bare Ag(111) following hydrogen adsorption, 13.9 × 10¹⁴ cm⁻² H added, periodic surface cell, 0.86 nm² in area; r2SCAN+rVV10; initial mean Bader charge of surface Ag later bonded to 3 added H: -0.02 e; mean net atomic charge (Bader) after modification, surface Ag with 3 added H neighbors: 0.21 e; starting mean length of the surviving Ag–Ag back bonds at surface Ag to which 3 added H will be bonded: 2.881 Å; mean d(Ag–Ag) of intact back bonds, post-modification, surface Ag with 3 added H: 2.903 Å
a single In adatom at an A step (with a square microfacet) of Au(111); transition-state theory on r2SCAN+rVV10 (remark: this method missed its lab check on barriers); jump rate per path parallel to the step at its foot, 25 °C: 6.3e+07 s⁻¹; jump rate per path parallel to the step at its foot, 100 °C: 5.4e+08 s⁻¹; jump rate per path parallel to the step at its foot, 250 °C: 6.3e+09 s⁻¹; jump rate per path parallel to the step at its foot, 400 °C: 2.4e+10 s⁻¹
HfZrO4 (HZO) (Pc), N_O–N_O center, polar orthorhombic phase, Hf and Zr in alternate (001) planes, charge +1, spin 1/2, on the O site with 1 Hf and 2 Zr at a mean 2.11 Å and the O site with 1 Hf and 2 Zr at a mean 2.11 Å, about C1 symmetry, nucleus: Hf with 6 O at 2.04 to 2.25 Å and 1 N at 2.34 Å, 3.18 Å from the atom with the most spin; hybrid DFT (HSE06) (remark: the isotropic part lacks core polarization); ¹⁷⁷Hf A-tensor eigenvalue of smallest magnitude: 75.9 MHz; intermediate-magnitude principal value of the ¹⁷⁷Hf hyperfine tensor: 76.2 MHz; largest-magnitude principal value of the ¹⁷⁷Hf hyperfine tensor: 93.1 MHz
gas-phase dissociative electron attachment e⁻ + Ni(CO)2(NCMe) → Ni(CO)2⁻ + MeCN, NCMe: acetonitrile; CCSD(T)//ωB97X-D3(BJ) (remark: not checked against measurements; some of this molecule's thresholds have a large triples correction; spin-contaminated); minimum energy thermochemically required for the reaction at 0 K: 0.72 eV
(100) surface of Si0.5Ge0.5, reconstructed p(2×2) with buckled dimers and initially bare, after adsorbing 4.9 H per square nanometre, periodic surface cell, 1.23 nm² in area; r2SCAN+rVV10 (remark: from a provisional projection; one random arrangement of the alloy); arithmetic mean of the H-Si ICOHP over added H atoms bonded to 1 Si: -6.10 eV; ⟨ICOBI⟩(H–Si), added H, CN_Si = 1: 0.94
monoclinic zirconia (P2_1/c), Li_Zr center, charge -2, spin 1/2, about C1 symmetry, nucleus: Zr with 7 O at 2.03 to 2.25 Å, 2.17 Å from the atom with the most spin; hybrid DFT (HSE06) (remark: this charge is never the stable one; the isotropic part is numerically unsure by about 3 MHz; the isotropic part lacks core polarization); isotropic component of the ⁹¹Zr hyperfine tensor: 12.7 MHz
β-Si3N4(0001) with 6.0 NH2 and 6.0 NH per nm², etch step (*N)2(*NH)Si(OH) + HCl(g) → (*N)2(*NH)SiCl + H2O(g) (HCl replacing OH), 1.50 nm² cell; HSE06-D3(BJ)//r2SCAN+rVV10 (remark: not checked against measurements; a proton is already shared or passed in the adsorbed state); E_ads = E(surface + reactant) − E(surface) − E(reactant): -1.01 eV
a-InGaZnO (In:Ga:Zn = 3:2:1), Ga atom (neighbours O at 1.83, 1.83, 1.86 and 1.92 Å; nearest metal Zn at 2.90 Å; 2.47 Å from the defect) at interstitial H (charge +1; as a hydroxyl; nearest metals Ga at 2.5 Å, In at 2.6 Å, Ga at 2.6 Å, In at 2.7 Å and In at 2.8 Å); HSE06 on r2SCAN geometries (remark: such values missed their lab check; a learned potential made the glass); gallium-71 quadrupolar coupling C_Q: 21.1 MHz; EFG asymmetry parameter η: 0.50